Simulation summary

compound  space group  case  method  remark  calculated band gap [eV]  experimental value
Mg₃CdCu₂  #123  -  HSE06  doubtful: it relaxed to a cell whose proportions differ from the given one's by over 8%  0.00  -
BaSn2S3  P-3m1  -  SCAN  -  0.77  -
CaAgCuSi₂  #119  at 6 GPa  HISS  -  0.00  -
AuZn₃  #221  using the AuNi₃ cell parameters  r2SCAN+SOC  -  0.00  unstrained AuZn3 (primitive cubic, Pm-3n): band gap 0 eV (a metal, no gap)
Na₂BaS₂  #164  -  DD-r2SCANH  -  4.97  -
Cs₂HgTe₂  #139  -  evGW0@r2SCAN  -  3.61  -
MgAu6In  P-6m2  -  r2SCAN  -  0.00  -
Pb3S2Se  I4/mmm  at 4 GPa  HSE06  -  0.54  -
Ru7Pt  P-6m2  -  HSE06  -  0.00  -
Ba₃LaY₃O₉  #146  -  HSE06  -  4.89  -
GaGeAs  #166  -  r2SCAN  -  0.42  -
Mg₂SeTe  #160  -  HSE06  -  2.59  -
Sc₆AlN₇  #71  (001) biaxial strain, ε_∥ = +1.6%, ε_⊥ = 0  PBEsol  doubtful: the gap is so narrow that the bands may be crossed or inverted  0.08  -
InSbS3  C2/m  -1% biaxial strain in the (100) plane  HSE06+D3(BJ)  -  1.62  -
TaNb2Au3  P4/mmm  -  HISS  -  0.00  -
HgZnSn₂P₄  #82  -  HSE06  -  1.05  -
δ′-NbN  #194  -  PBEsol  -  0.00  NbN (phase not stated): band gap 0 eV (a metal, no gap)
LuScAs₂O₈  #119  [001], [100] shear strain component = +4.5%  TASK  -  5.51  -
CaAc₂O₄  #139  -  HSE06  -  4.02  -
Ti₂NbTa₃N₆  #146  using the Ti₂NbMo₃N₆ cell parameters  HSE06  -  0.00  -
Zn₂Y₂Cu₂As₃P  #8  -  r2SCAN  -  0.17  -
Cd₂Mg₄S₃Se₃  #156  -  HSE06  -  2.49  -
tetragonal SrWO₄  -  +0.75% strain applied along the [110] axis  SOGGA  -  4.47  -
BaNiO₃  #186  ε = +2.4% along [11̄00], all other strain components zero  PBEsol  doubtful: the cells may differ in a second way, such as a distortion that only some of them made, so their differences needn't come from the stated change  1.06  -
GaAlPSb  Pmm2  -  HSE06  -  0.98  -
ScGaAlN₃  #107  -1.6% strain applied along the [001] axis  HSE06  -  1.95  -
Sc₂SiS  #166  -  HSE06  -  0.00  -
Ti₁₀CdIn  #12  ε = -3% along [100], all other strain components zero  HSE12  -  0.00  -
KGaGeSeS₃  #1  -  HSE06  -  3.51  -
YAgAu₂  #123  using the YRhAu₂ cell parameters  r2SCAN  -  0.00  -
Ag₄Pd₄Ge  #139  using the Cu₄Ag₄Ge cell parameters  r2SCAN  -  0.00  -
LiHfIrGe  #216  using the LiHfIrSn cell parameters  LDA  -  0.51  -